AgMnTiS4 (space group Imma)
functional: PBEsol+DMFT
highest long-lived on-site d-electron moment in the paramagnetic (PM) phase: 3.397 μB
instantaneous d-shell moment (maximum over sites): 3.604 μB

YCr2Ga2 (space group I4/mmm)
functional: PBEsol+DMFT
highest long-lived on-site d-electron moment in the paramagnetic (PM) phase: 3.915 μB
instantaneous d-shell moment (maximum over sites): 4.084 μB

CuNiS2 (space group P6_3/mmc)
functional: PBEsol+DMFT
highest long-lived on-site d-electron moment in the paramagnetic (PM) phase: 0.210 μB
instantaneous d-shell moment (maximum over sites): 1.079 μB
quasiparticle mass enhancement factor m*/mb: 1.261

C8H24N6NiO4 (space group P-1)
functional: PBEsol+DMFT
highest long-lived on-site d-electron moment in the paramagnetic (PM) phase: 1.782 μB
instantaneous d-shell moment (maximum over sites): 1.852 μB

Fe3Co2 (space group P-3m1)
functional: PBEsol+DMFT
highest long-lived on-site d-electron moment in the paramagnetic (PM) phase: 2.348 μB
instantaneous d-shell moment (maximum over sites): 2.636 μB

MnCo3Pt2Ni2 (space group P-4m2), at 16 GPa
functional: PBEsol+DMFT
highest long-lived on-site d-electron moment in the paramagnetic (PM) phase: 3.399 μB
instantaneous d-shell moment (maximum over sites): 3.602 μB

SmMnGa (space group P4/nmm)
functional: PBEsol+DMFT
highest long-lived on-site d-electron moment in the paramagnetic (PM) phase: 3.024 μB
instantaneous d-shell moment (maximum over sites): 3.319 μB

CrTiF5 (space group Immm)
functional: PBEsol+DMFT
highest long-lived on-site d-electron moment in the paramagnetic (PM) phase: 3.946 μB
instantaneous d-shell moment (maximum over sites): 3.968 μB

TaRu4Au (space group F-43m)
functional: PBEsol+DMFT
highest long-lived on-site d-electron moment in the paramagnetic (PM) phase: 0.247 μB
instantaneous d-shell moment (maximum over sites): 1.576 μB
quasiparticle mass enhancement factor m*/mb: 1.271

Mn6ZnSnN2 (space group P4/mmm), +3% uniaxial strain along [100]
functional: PBEsol+DMFT
highest long-lived on-site d-electron moment in the paramagnetic (PM) phase: 3.237 μB
instantaneous d-shell moment (maximum over sites): 3.463 μB

C4H12F2CuN20 (space group P4nc)
functional: PBEsol+DMFT
highest long-lived on-site d-electron moment in the paramagnetic (PM) phase: 0.771 μB
instantaneous d-shell moment (maximum over sites): 0.897 μB

WPd2Se6 (space group C2/m)
functional: PBEsol+DMFT
highest long-lived on-site d-electron moment in the paramagnetic (PM) phase: 0.059 μB
instantaneous d-shell moment (maximum over sites): 0.946 μB
quasiparticle mass enhancement factor m*/mb: 1.030

MnO (space group Cm), at 2 GPa
functional: PBEsol+DMFT
highest long-lived on-site d-electron moment in the paramagnetic (PM) phase: 4.802 μB
instantaneous d-shell moment (maximum over sites): 4.822 μB

TiNi2Si6 (space group P-3m1)
functional: PBEsol+DMFT
highest long-lived on-site d-electron moment in the paramagnetic (PM) phase: 0.153 μB
instantaneous d-shell moment (maximum over sites): 1.647 μB
quasiparticle mass enhancement factor m*/mb: 1.100

Ba3Fe2GeO9 (space group P-3m1), on the lattice of Ba3Fe2SnO9
functional: PBEsol+DMFT
highest long-lived on-site d-electron moment in the paramagnetic (PM) phase: 3.961 μB
instantaneous d-shell moment (maximum over sites): 4.099 μB

BaPd2Si (space group Pmmn)
functional: PBEsol+DMFT
highest long-lived on-site d-electron moment in the paramagnetic (PM) phase: 0.013 μB
instantaneous d-shell moment (maximum over sites): 0.628 μB
quasiparticle mass enhancement factor m*/mb: 1.008